Computed values

Compound & Symmetry & Theory & Result \\
\hline
Mg₂HgCdS₄ & I4̄2m & r²SCAN + spin-orbit coupling & energy separation of the spin-split valence bands 2 meV; valence-band spin-splitting coefficient α 0.13 eV Å; magnitude of the conduction-band spin splitting 0.00 meV \\
PdIn₃ & Pnma & DFT-r2SCAN & shortest Pd–In bond length 2.78 Å \\